First-principles data

| formula | symmetry | system | method | remark | result | expt. |
|---|---|---|---|---|---|---|
| ZrPt2Ag | P4/mmm | - | PET-OMat-S (machine-learned potential) | - | E_form -0.7 eV atom⁻¹ | - |
| CaMg₅Se₆ | #12 | -1% (100) biaxial strain | SevenNet-l3i5+D3(BJ) (machine-learned potential) | - | strain energy per atom 1.575 meV atom⁻¹; mean in-plane stress σ∥ (positive = tensile) -1.231 GPa | - |
| InCu | #194 | - | HSE03 | without LO-TO splitting | highest optical phonon frequency at Γ 240 1/cm | - |
| BaCa₂SrNb₂O₉ | #164 | - | DFT (PBEsol) | - | effective mass of electrons 0.80 m0 | - |
| MnAl₄ | #229 | in the unit cell of MnGa₄ | MVS | - | DOS near EF (about ±0.4 eV) 0.317 states/eV per atom; maximum local spin moment 1.746 μB | - |
| RbCd4P2As | R-3m | - | BEEF-vdW | - | softest optical mode frequency at q = 0 (negative if unstable) 34.32 1/cm | - |
| Na2Mg2Si2O7 | P-31m | - | B1WC | - | calculated min. direct gap 5.694 eV | - |
| alpha-quartz silica | - | +0.5% uniaxial strain parallel to [0001] | DFT (r2SCAN) | - | softest optical mode frequency at q = 0 (negative if unstable) 128.9 1/cm; average lattice thermal conductivity at 300 K 6.573 W/(m K); phonon thermal conductivity perpendicular to the c-axis at 300 K 5.163 W/(m K); lattice thermal conductivity κL along c at 300 K 9.393 W/(m K); lattice thermal conductivity (κxx + κyy + κzz)/3 at 300 K with one isotope per element 6.588 W/(m K) | unstrained SiO2 (low quartz, P3121): thermal conductivity = 10.4 W/(m K) (single crystal, along c, 298 K); unstrained SiO2 (quartz, P3121): thermal conductivity = 7.8 W/(m K), thermal conductivity = 6.82 W/(m K) (single crystal, in the basal plane, 273 K) |
| InSb₃N₂As₂ | #156 | - | hybrid DFT (HSE06) | - | calculated band gap 0.5 eV | - |
| InGa₃Al₃N₇ | #160 | - | DFT (LDA) | - | effective mass of electrons 0.24 m0 | - |
| TiNbVW | #216 | at p = 1.5 GPa | hybrid DFT (HSE06) | without LO-TO splitting | highest optical phonon frequency at Γ 231 1/cm | - |
| TiCu₂ | #63 | - | SOGGA11 | - | E_form -0.1 eV atom⁻¹ | - |
| Mg₂Cd₂TeS₃ | #8 | - | DFT (r2SCAN) | - | V/N 26 Å³/atom | - |
| VAu | #51 | - | DFT (PBEsol) | - | electron-phonon resistivity at 300 K 33 micro-ohm cm | - |
| Zr2Ti2GeSi | P4mm | +2% biaxial strain in the (001) plane, other dimensions held | DFT (r2SCAN) | - | softest optical mode frequency at q = 0 (negative if unstable) 125.2 1/cm | - |
| 3R-molybdenum ditelluride | - | +3% (0001) biaxial strain | rev-vdW-DF2 | - | calculated band gap 0.4 eV | unstrained MoTe2 (phase not stated): band gap = 1.0 eV (bulk) |